Simulation summary

| formula | symmetry | case | method | remark | result |
|---|---|---|---|---|---|
| corundum (Al₂O₃) | - | Mg incorporated on the Al sublattice neighboring an interstitial H atom (Mg_Al–Hᵢ), charge +2, spin 1, about C1 symmetry, nucleus: Al with 6 O at 1.83 to 2.01 Å, 1.99 Å from the atom with the most spin | PBEsol on HSE06 geometries | - | quadrupole coupling eQVzz/h of ²⁷Al 5.08 MHz; net spin on the atom (in its Voronoi cell) -0.008 electrons |
| wurtzite AlN | - | Al vacancy (V_Al), charge -2, spin 1/2, about Cs symmetry, nucleus: Al with 4 N at 1.86 to 1.90 Å, 1.88 Å from the atom with the most spin | HSE06 | - | quadrupole coupling eQVzz/h of ²⁷Al -5.00 MHz; field-gradient asymmetry η 0.63; net spin on the atom (in its Voronoi cell) 0.003 electrons; net s spin on the atom (in its PAW sphere) -0.003 electrons; net p spin on the atom (in its PAW sphere) -0.005 electrons; net d spin on the atom (in its PAW sphere) 0.005 electrons |
| β-Ga₂O₃ | C2/m | Al incorporated on the Ga sublattice neighboring a Ga vacancy (Al_Ga–V_Ga), charge -1, spin 1, on the Ga site with 4 O at a mean 1.84 Å and the Ga site with 4 O at a mean 1.84 Å, about C2h symmetry, nucleus: Al with 6 O at 1.91 to 1.98 Å, part of the defect, 3.73 Å from the atom with the most spin | HSE06 | - | quadrupole coupling eQVzz/h of ²⁷Al 5.96 MHz; field-gradient asymmetry η 0.49; net spin on the atom (in its Voronoi cell) 0.000 electrons |
| InGaZnO₄ | P2/m | Al incorporated on the Ga sublattice neighboring a Ga vacancy (Al_Ga–V_Ga), Ga and Zn ordered in rows, charge -2, spin 1/2, about Cs symmetry, nucleus: Al with 5 O at 1.81 to 1.91 Å, part of the defect, 1.83 Å from the atom with the most spin | PBEsol on HSE06 geometries | the sign means little, as η is near 1 | quadrupole coupling eQVzz/h of ²⁷Al 4.94 MHz |